Computed values

Formula, Symmetry, System, Functional, Remark, Result
LuYTa₂O₈, P2, "neutral vacancy on the tantalum sublattice (V_Ta) (site 2 of 2), 24-atom supercell, elemental reference states", PBE, -, ΔE_f 15.0 eV
ordered MgS₀.₂₅Te₀.₇₅, P3m1, "neutral vacancy on the magnesium sublattice (V_Mg) (site 2 of 4), supercell of 32 atoms", AM05, "doubtful: the moment doesn't fit the electron count, so bands are partly filled on this k-mesh", calculated width of the largest electronic gap close to E_F 1.887 eV; calculated energy gap between occupied and unoccupied states 0.000 eV